DFT results

When a surface Ti atom (bonded to 5 N, and to I of the adsorbate; 0.1 Å below the adsorbate-free surface's top heavy atom; one of 3 alike) beside reacted SiI4 (split into I3Si (on Ti) and I (on Ti)) on bare TiN(100) (coverage 0.86 per nm²) is calculated with r2SCAN ΔSCF on r2SCAN+rVV10 geometries (remark: its lab check passed, but had no case like this; its calibration, in a metal, may not carry over; other products may be lower), the BE(Ti 2p3/2) relative to the Fermi edge with single-line experimental calibration is 454.93 eV.